TiMoSiGe [P-6m2, #187], 2 + 2 superlattice by PET-OMAD-S (machine-learned potential) => Voigt–Reuss–Hill shear modulus 63.03 GPa, VRH-averaged elastic modulus E 165.4 GPa, elastic tensor component C<sub>11</sub> 168.9 GPa, elastic tensor component C<sub>12</sub> 106.1 GPa, elastic tensor component C<sub>13</sub> 149.5 GPa, elastic tensor component C<sub>33</sub> 265.5 GPa
PdPtGeSi [Pm], 1 + 1 superlattice by MACE-MPA-0 (machine-learned potential) => Voigt–Reuss–Hill shear modulus 50.28 GPa, VRH-averaged elastic modulus E 135.2 GPa, highest Γ-point phonon frequency of the simulation cell 332.0 cm^-1
RuRhNi<sub>2</sub> [P3m1, #156] by PET-OMat-S (machine-learned potential) => Voigt–Reuss–Hill shear modulus 92.91 GPa, VRH-averaged elastic modulus E 245.4 GPa, elastic tensor component C<sub>11</sub> 377.5 GPa, elastic tensor component C<sub>12</sub> 164.8 GPa, elastic tensor component C<sub>13</sub> 149.4 GPa, elastic tensor component C<sub>33</sub> 372.9 GPa
NbVW<sub>2</sub>Ge<sub>4</sub>Si<sub>4</sub> [Pmmm, #47], 1 + 1 superlattice by PET-OMat-S (machine-learned potential) => Voigt–Reuss–Hill shear modulus 126.9 GPa, VRH-averaged elastic modulus E 304.7 GPa, ν (Hill average) 0.200, longitudinal sound speed in the polycrystalline material 6.262 km s⁻¹, transverse elastic wave velocity in the polycrystal 3.834 km s⁻¹, Debye temperature derived from elastic moduli 515.0 K
Hf<sub>2</sub>Ti<sub>2</sub>CN [I-4m2, #119], 1 + 1 superlattice by MACE-MPA-0 (machine-learned potential) => Voigt–Reuss–Hill shear modulus 92.03 GPa, VRH-averaged elastic modulus E 234.2 GPa, elastic tensor component C<sub>11</sub> 344.4 GPa, elastic tensor component C<sub>12</sub> 127.1 GPa, elastic tensor component C<sub>13</sub> 106.9 GPa, elastic tensor component C<sub>33</sub> 217.9 GPa
zinc-blende AlAs [F-43m, #216] by GGA-PBE => Voigt–Reuss–Hill shear modulus 39.62 GPa, VRH-averaged elastic modulus E 99.39 GPa, elastic tensor component C<sub>11</sub> 103.8 GPa, elastic tensor component C<sub>12</sub> 49.14 GPa, elastic tensor component C<sub>44</sub> 50.83 GPa; vs observed: shear modulus = 42.4 GPa, Young's modulus = 116 GPa, C11 = 119.9 GPa (zincblende), C12 = 57 GPa, C44 = 59.4 GPa (cubic, 298 K)
ordered Zr<sub>0.5</sub>Ti<sub>0.5</sub>Si [Pmc2<sub>1</sub>, #26], 4 + 4 superlattice by PET-OMat-S (machine-learned potential) => Voigt–Reuss–Hill shear modulus 88.36 GPa, VRH-averaged elastic modulus E 218.9 GPa
FeRuCo<sub>2</sub>Ni<sub>2</sub> [Pm, #6], 1 + 1 superlattice by MACE-MPA-0 (machine-learned potential) => Voigt–Reuss–Hill shear modulus 90.29 GPa, VRH-averaged elastic modulus E 233.5 GPa
Ag<sub>2</sub>InGaSe<sub>4</sub> [P222<sub>1</sub>, #17], 2 + 2 superlattice by SevenNet-0 (machine-learned potential) => Voigt–Reuss–Hill shear modulus 11.47 GPa, VRH-averaged elastic modulus E 31.67 GPa, ν (Hill average) 0.381, longitudinal sound speed in the polycrystalline material 3.316 km s⁻¹, transverse elastic wave velocity in the polycrystal 1.455 km s⁻¹, Debye temperature derived from elastic moduli 162.1 K
K<sub>2</sub>SnGeSb<sub>2</sub> [P3m1, #156], 2 + 2 superlattice by r²SCAN => Voigt–Reuss–Hill shear modulus 16.26 GPa, VRH-averaged elastic modulus E 40.32 GPa, ν (Hill average) 0.240, longitudinal sound speed in the polycrystalline material 3.400 km s⁻¹, transverse elastic wave velocity in the polycrystal 1.988 km s⁻¹, Debye temperature derived from elastic moduli 201.6 K
Pb3CdTe2Se2 [Cm], 1 + 1 superlattice by MACE-MPA-0 (machine-learned potential) => Voigt–Reuss–Hill shear modulus 15.64 GPa, VRH-averaged elastic modulus E 41.35 GPa, highest Γ-point phonon frequency of the simulation cell 123.2 cm^-1, ν (Hill average) 0.322, longitudinal sound speed in the polycrystalline material 2.791 km s⁻¹, transverse elastic wave velocity in the polycrystal 1.429 km s⁻¹
Hf<sub>3</sub>Zr<sub>3</sub>AlSn [R3, #146], 1 + 1 superlattice by PET-OMat-S (machine-learned potential) => Voigt–Reuss–Hill shear modulus 44.73 GPa, VRH-averaged elastic modulus E 116.5 GPa, highest Γ-point phonon frequency of the simulation cell 226.9 cm^-1, ν (Hill average) 0.302, longitudinal sound speed in the polycrystalline material 4.139 km s⁻¹, transverse elastic wave velocity in the polycrystal 2.203 km s⁻¹
Ag3Au3InSn [P-6m2], 1 + 1 superlattice by PET-OMAD-S (machine-learned potential) => Voigt–Reuss–Hill shear modulus 20.24 GPa, VRH-averaged elastic modulus E 57.08 GPa, elastic tensor component C<sub>11</sub> 124.0 GPa, elastic tensor component C<sub>12</sub> 92.79 GPa, elastic tensor component C<sub>13</sub> 94.81 GPa, elastic tensor component C<sub>33</sub> 148.9 GPa
BaLaAl<sub>4</sub> [P6/mmm, #191] by PET-OMAD-S (machine-learned potential) => Voigt–Reuss–Hill shear modulus 25.00 GPa, VRH-averaged elastic modulus E 62.11 GPa, elastic tensor component C<sub>11</sub> 106.4 GPa, elastic tensor component C<sub>12</sub> 18.80 GPa, elastic tensor component C<sub>13</sub> 33.96 GPa, elastic tensor component C<sub>33</sub> 33.71 GPa
Ti2MoWC2 [P3m1], 1 + 1 superlattice by MACE-MPA-0 (machine-learned potential) => Voigt–Reuss–Hill shear modulus 84.83 GPa, VRH-averaged elastic modulus E 229.6 GPa, elastic tensor component C<sub>11</sub> 449.0 GPa, elastic tensor component C<sub>12</sub> 182.5 GPa, elastic tensor component C<sub>13</sub> 156.2 GPa, elastic tensor component C<sub>33</sub> 460.6 GPa
BeBr<sub>2</sub> [Ibam, #72] by PBE+D3(BJ) => Voigt–Reuss–Hill shear modulus 6.82 GPa, VRH-averaged elastic modulus E 16.86 GPa, ν (Hill average) 0.237
FeCoPt3PdNi2 [Pmm2], 1 + 1 superlattice by SevenNet-0 (machine-learned potential) => Voigt–Reuss–Hill shear modulus 56.80 GPa, VRH-averaged elastic modulus E 155.2 GPa, highest Γ-point phonon frequency of the simulation cell 207.6 cm^-1
CoCuP<sub>4</sub> [P-1, #2] by MACE-MPA-0 (machine-learned potential) => Voigt–Reuss–Hill shear modulus 49.61 GPa, VRH-averaged elastic modulus E 130.8 GPa, highest Γ-point phonon frequency of the simulation cell 404.1 cm^-1
Ru<sub>4</sub>CuNi [P-3m1, #164], 1 + 1 superlattice by PET-OMat-S (machine-learned potential) => Voigt–Reuss–Hill shear modulus 110.8 GPa, VRH-averaged elastic modulus E 286.1 GPa, elastic tensor component C<sub>11</sub> 428.0 GPa, elastic tensor component C<sub>12</sub> 156.7 GPa, elastic tensor component C<sub>13</sub> 122.5 GPa, elastic tensor component C<sub>33</sub> 396.4 GPa
AgPtCuAl [P4/mmm, #123], 1 + 1 superlattice by EAM (force field) => Voigt–Reuss–Hill shear modulus 51.16 GPa, VRH-averaged elastic modulus E 136.3 GPa, elastic tensor component C<sub>11</sub> 188.3 GPa, elastic tensor component C<sub>12</sub> 122.5 GPa, elastic tensor component C<sub>13</sub> 109.6 GPa, elastic tensor component C<sub>33</sub> 163.2 GPa
CsLuSeS [P2/m, #10], 1 + 1 superlattice by SevenNet-l3i5 (machine-learned potential) => Voigt–Reuss–Hill shear modulus 22.71 GPa, VRH-averaged elastic modulus E 56.96 GPa, ν (Hill average) 0.254, longitudinal sound speed in the polycrystalline material 3.452 km s⁻¹, transverse elastic wave velocity in the polycrystal 1.982 km s⁻¹, Debye temperature derived from elastic moduli 210.7 K
Ta2W2GeSi7 [Imm2], 1 + 1 superlattice by SevenNet-l3i5 (machine-learned potential) => Voigt–Reuss–Hill shear modulus 92.05 GPa, VRH-averaged elastic modulus E 239.4 GPa, highest Γ-point phonon frequency of the simulation cell 436.8 cm^-1, ν (Hill average) 0.300, longitudinal sound speed in the polycrystalline material 5.805 km s⁻¹, transverse elastic wave velocity in the polycrystal 3.101 km s⁻¹
ordered Ba<sub>0.5</sub>Sr<sub>0.5</sub>Cl<sub>2</sub> [P4/mmm, #123], 1 + 1 superlattice by r²SCAN => Voigt–Reuss–Hill shear modulus 13.87 GPa, VRH-averaged elastic modulus E 36.74 GPa, ν (Hill average) 0.325, longitudinal sound speed in the polycrystalline material 4.022 km s⁻¹, transverse elastic wave velocity in the polycrystal 2.049 km s⁻¹, Debye temperature derived from elastic moduli 218.2 K
AlInGa2Sb4 [Pm], 1 + 1 superlattice by PET-OMat-S (machine-learned potential) => Voigt–Reuss–Hill shear modulus 23.74 GPa, VRH-averaged elastic modulus E 59.93 GPa